At the HSE06 hybrid DFT level, V_O + NH near the interface of a-SiO2 on a-InGaZnO4 (model no. 2) (at a depth of 0.5 Å in amorphous InGaZnO4 from interface 1) (remark: one site in one model; one charge is only metastable; the passivant doesn't stay bonded at the defect; includes a wider rearrangement of the stack; an unsure charge correction; this method missed its lab check) shows a transition level above valence band of amorphous InGaZnO4 (+5/+4) of 4.10 eV.